Calculated properties

Within r²SCAN, rhombohedral Li2Ti3N4 (lithium titanium nitride) (#166) is found to have a net spin moment of 0.00 μ_B/atom.